With MS2, we obtain for the (10-10) face of wurtzite AlP (No. 186) (d_slab = 10.1 Å) (remark: doubtful: it includes the strain energy of another functional's geometry) a surface energy σ of 0.94 J/m^2.

With r²SCAN, we obtain for the (010) face of ordered Ga0.5Al0.5P (No. 26) (d_slab = 6.7 Å) a surface energy σ of 0.91 J/m^2.